Simulation summary

Crystal	Symmetry	Theory	Volume per atom [Å³/atom]
CsBr$_3$	No. 194	HSE06+D3	33.6